Calculated properties

Ga2NP (space group Cm), neutral P_{Ga} (site 3 of 4), 32-atom cell, from the pure elements by LDA (remark: doubtful: it includes the strain energy of another functional's geometry) -> defect formation energy 1.7 eV
BiC3Ti4 (space group R-3m), neutral V_{Bi}, 32-atom cell, from the pure elements by r²SCAN+SOC (remark: doubtful: it includes the strain energy of another functional's geometry) -> defect formation energy -0.3 eV
Ba3Bi2O9Sc (space group P-3m1), neutral Sc_{Ba} (site 2 of 2), 30-atom cell, from the pure elements by PBEsol -> defect formation energy 0.7 eV
Na2CrO4 (space group I-42m), neutral Cr-on-Na antisite, 28-atom cell, from the pure elements by PBEsol -> defect formation energy 1.6 eV
Pb3Cd3S5Se (space group P1), neutral Pb-on-S antisite (site 3 of 5), 24-atom cell, from the pure elements by HSE06 (remark: doubtful: it includes the strain energy of another functional's geometry) -> defect formation energy 3.6 eV
O6OsSr3 (space group P-1), neutral V_{Sr} (5-fold site), 30-atom cell, from the pure elements by PBEsol (remark: doubtful: the cell, or its vacuum, may be too small for this result) -> defect formation energy 4.2 eV
CaCuO2 (space group P4/mmm), neutral O_{i}, 32-atom cell, from the pure elements by PBEsol -> defect formation energy 0.9 eV
Al4NAs3 (space group C2), neutral Al interstitial, 48-atom cell, from the pure elements by PBEsol -> defect formation energy -0.5 eV
Cu2GaMnSe4 (space group I-42m), neutral V_{Ga}, 32-atom cell, from the pure elements by r²SCAN+rVV10 (remark: doubtful: it includes the strain energy of another functional's geometry) -> defect formation energy 3.2 eV
La4CuZn (space group P4/mmm), neutral La-on-Zn antisite, 24-atom cell, from the pure elements by MACE-MPA-0 (machine-learned potential) -> defect formation energy 1.2 eV
Cd2HgZnS4 (space group P1), neutral Zn vacancy, 32-atom cell, from the pure elements by PBEsol+D3 (remark: doubtful: it includes the strain energy of another functional's geometry) -> defect formation energy 4.2 eV
MgRh2NiN (space group P4/mmm), neutral N vacancy, 30-atom cell, from the pure elements by PET-OMat-S (machine-learned potential) -> defect formation energy -0.1 eV
Bi3SbSn3 (space group P-1), neutral V_{Sn} (site 2 of 3), 28-atom cell, from the pure elements by PBEsol -> defect formation energy 0.6 eV
Ga2Nb5Sb (space group I4/mcm), neutral V_{Sb}, 32-atom cell, from the pure elements by r²SCAN+SOC (remark: doubtful: it includes the strain energy of another functional's geometry) -> defect formation energy 5.1 eV
Cs2TlCl5 (space group I4mm), neutral Cs vacancy, 32-atom cell, from the pure elements by r2SCAN -> defect formation energy 6.0 eV
MoN3Zr2 (space group C2/m), neutral V_{Zr} (site 1 of 2), 36-atom cell, from the pure elements by MACE-MPA-0 (machine-learned potential) -> defect formation energy 3.0 eV